Simulation summary

## monoclinic O2Zr, point defect Mn(Zr), charge 0, spin 3/2, about C1 symmetry, nucleus: Zr with 7 O at 2.04 to 2.26 Å, 3.12 Å from the atom with the most spin
PBEsol on HSE06 geometries results
remark: hardly checked against measurements for such a metal; the isotropic part lacks core polarization
axial hyperfine parameter b of ⁹¹Zr (defined by A∥ = a + 2b): -0.84 MHz

## ordered Hf0.5Zr0.5O2 in Pc, no. 7, nearest-neighbor Mg(Hf)–W(Hf) pair, polar orthorhombic phase, Hf and Zr in alternate (001) planes, charge -2, spin 1, about C1 symmetry, nucleus: Zr with 7 O at 2.07 to 2.31 Å, 3.4 Å from the atom with the most spin
PBEsol on HSE06 geometries results
remark: hardly checked against measurements for such a metal; the isotropic part lacks core polarization
axial hyperfine parameter b of ⁹¹Zr (defined by A∥ = a + 2b): -0.58 MHz